Calculated properties

According to r2SCAN, Co$_2$PdSc$_4$ (R-3m) has a mean Bader charge (Sc) of 1.39 e, a mean Bader charge (Co) of -1.93 e and a mean Bader charge (Pd) of -1.68 e.

At the r2SCAN+U+rVV10 level, MoP5O15 (P21/m) shows a mean Bader charge (Mo) of 2.52 e, a mean Bader charge (P) of 3.87 e and a mean Bader charge (O) of -1.46 e.